With PBEsol, we obtain for a (110)-oriented surface of B2 NpTe (13.1 Å thin film) a surface energy of 0.78 J/m2. Calculations on a neutral rhodium vacancy defect (Vac_{Rh}) in a sheet of GaRhSe3 (20-atom host supercell, chemical potentials taken from the elemental phases) with r2SCAN (remark: doubtful: the cell, or its vacuum, may be too small for this result) yield a formation energy of 2.55 eV. Calculations on a film, in (110) orientation, of F6K2NaZn (thickness ≈ 9 Å, Cl substituted for the outermost F) with HSE06 yield a calculated band gap of 0.00 eV. Calculations on a (100)-oriented surface of BCuSc in Cmcm (5.1 Å thin film) with PBEsol yield a work function of 4.14 eV. Calculations on Ta substituting for Mo in gamma-MoC in P-6m2 (1 in 18) with HSE06 (remark: doubtful: it includes the strain energy of another functional's geometry) yield a substitution energy of -0.25 eV. Calculations on Ag3Al3Cu2 in R3m with BEEF-vdW yield a calculated band gap of 0.00 eV. With r2SCAN, we obtain for a neutral zinc vacancy defect (Vac_{Zn}) in GaIrZn in P-62m (27-atom simulation cell) a mean outward shift of the defect site's first shell of neighbours of -0.037 Å and a largest shift of a host atom of 0.130 Å. Calculations on C4Ge3Si in Pm with LAK yield a density of states within about 0.4 eV of the Fermi level of 0.212 states/eV per atom. With PET-OMAD-S (machine-learned potential), we obtain for a neutral Nb interstitial in TaNbMo2P4 in P3m1 (48-atom cell, from the pure elements) (remark: doubtful: a label or description may not fit the structure that was computed) a formation energy of 5.35 eV. With WC, we obtain for a (101)-oriented surface of α-O2Te in P41212 (8.1 Å thin film) a calculated band gap of 2.16 eV. As measured, bulk O2Te (α, P41212) has an optical gap of 3.75 eV. Calculations on the (10-10) surface of Mg2Rh in P-62m (6.5 Å film) with HSE06 (remark: doubtful: it includes the strain energy of another functional's geometry) yield a surface energy of 1.30 J/m2. With r2SCAN, we obtain for the (100) surface of Sr2CaAu in Pnma (11.9 Å film) a density of states within about 0.2 eV of the Fermi level of 0.853 states/eV per atom.